compound, space group, case, functional, result
CrCoCuIn, P4/mmm, 2 + 2 superlattice, PBEsol, density 8.881 g/cm³; mean distance to the nearest neighbour 2.568 Å; lattice constant a 4.214 Å; lattice constant c 12.18 Å; mean distance from Co to its 8 nearest neighbours 2.558 Å; mean distance from Cu to its 8 nearest neighbours 2.643 Å
Ti4CoCuAl4, P4mm, 2 + 2 superlattice, MACE-MPA-0 (machine-learned potential), volume 14.9 Å³/atom